Computed values

r2SCAN molecular dynamics run on amorphous HfO2 with 2 Br substituted for each O at 0.8 per nm², from the bare surface, recoil ejection of Br from the surface, Br sitting 0.40 Å below the top atom, 2-fold coordinated to substrate Hf, one run after a 6.696 eV kick straight out along the normal, lateral cell area 1.19 nm², 0 K (remark: the fragment may still share charge with the slab where its flight was stopped; a learned potential made the glass) finished: instantaneous Ek of Br in the surface-normal direction at 116.64 fs = 2.04 eV, instantaneous Ek of Br in the surface-normal direction at 140.64 fs = 1.78 eV